Computed values

Calculations on a neutral La-on-Y antisite defect (LaY) in YLaNa2Se4 (P2/m) (supercell size: 32 atoms) with N12 yield a theoretical largest gap near E_F of 2.092 eV and a theoretical highest occupied to lowest unoccupied eigenvalue gap of 2.092 eV.
Calculations on the (1 1 0) face of Ni2Gd2Mg3 (Cmmm) (film thickness 11.4 Å) with HSE (remark: doubtful: it includes the strain energy of another functional's geometry) yield a surface energy γ of 1.05 J/m^2.
Calculations on an In dopant on a Ge site (InGe) (next to 1 Ge and 4 Rh) in Rh3IrY2Ge4 (C222) (1 of 12 replaced) with r²SCAN yield an a-axis length of 5.850 angstrom, a lattice parameter b of 5.849 angstrom, a c-axis lattice parameter of 10.37 angstrom, an average distance from the impurity site to the 5 nearest atoms of 2.596 angstrom and a ΔV/V (per-atom volumes) of 1.720 %.
Calculations on the (11-20) face of GaMnInF6 (P312) (film thickness 5.4 Å) with r2SCAN+rVV10 yield a maximum atom-resolved spin moment of 4.313 μ_B.
Calculations on the (11-20) face of GaSc4GeC2 (P-6m2) (film thickness 8.2 Å) with GGA-PBEsol (remark: doubtful) yield a density of electronic states g(E) within roughly 0.2 eV on either side of the Fermi level of 0.421 states/eV per atom.
With r²SCAN, we obtain for the (0 1 0) face of Ga3InAsSb3 (Cm) (film thickness 13.8 Å) a surface energy γ of 0.32 J/m^2.
Calculations on Ga3In5Te8 (I4/mmm) with HSE yield a density of electronic states g(E) within roughly 0.4 eV on either side of the Fermi level of 0.360 states/eV per atom.
Calculations on MoNb2Ta4 (Cmmm) with r²SCAN yield a mean nearest-neighbour (NN) distance of molybdenum for a coordination number of 4 of 2.581 angstrom.